Relaxed structures from a DFT study of the aqueous cleavage of the Si-O bond of Si(OH)2F-OSiH3 (a cluster model of SiO2) by F⁻; no further explicit waters

They can include metastable forms and fragments. Learned potentials proposed many of the starting structures.

The reactants' complex (2 F, 5 H, 3 O and 2 Si atoms, charge -1, singlet), relaxed in B3LYP-D4 in a continuum of water:
12
pbc="F F F"
O -0.762 -0.117 1.402
Si -0.27 0.806 0.222
O -1.53 1.477 -0.588
F 0.623 2.054 0.761
O 0.723 0.045 -0.824
Si 1.491 -1.381 -1.126
F -2.461 0.319 2.957
H -1.64 0.124 2.196
H -1.344 2.078 -1.325
H 2.479 -1.664 -0.057
H 2.185 -1.251 -2.427
H 0.507 -2.489 -1.191

The products' complex (2 F, 5 H, 3 O and 2 Si atoms, charge -1, singlet), relaxed in B3LYP-D4 in a continuum of water:
12
pbc="F F F"
O 1.803 0.054 -0.126
Si 1.191 1.279 -0.867
O -0.341 1.033 -1.395
F 1.162 2.645 0.013
O 0.362 -1.818 0.864
Si -1.214 -1.48 1.175
F 2.058 1.774 -2.148
H 0.937 -1.075 0.458
H -0.813 1.758 -1.833
H -1.714 -2.502 2.129
H -2.057 -1.536 -0.05
H -1.374 -0.13 1.779

An intermediate (2 F, 5 H, 3 O and 2 Si atoms, charge -1, singlet), relaxed in B3LYP-D4 in a continuum of water:
12
pbc="F F F"
O -1.113 1.115 -1.704
Si -0.275 1.009 -0.254
O -0.693 1.921 1.091
F 0.742 2.267 -0.77
O 1.022 -0.043 -0.149
Si 1.155 -1.618 0.299
F -1.364 -0.268 0.278
H -1.843 0.483 -1.761
H -1.325 1.47 1.668
H 0.373 -2.519 -0.585
H 0.733 -1.835 1.706
H 2.59 -1.981 0.181
